Calculated properties

Crystal & System & Method & Remark & Solute segregation energy, referenced to a substitutional site in bulk Mo (negative values favour segregation) [eV] \\
\hline
Ti impurity at the Σ9 (114)[11̄0] symmetric tilt grain boundary in body-centered cubic Mo & substituting on the most open Mo site, one solute atom per 0.84 nm² & r2SCAN & this method missed its lab check & -0.26 \\